DFT results

crystal; space group; method; remark; ΔH_mix relative to FeCo₂AlC (P4/mmm) and FeCo₂GaC (P4/mmm) [meV per atom]
Fe₂Co₄AlGaC₂; #139; PBEsol+SOC; doubtful: it includes the strain energy of another functional's geometry; 1.514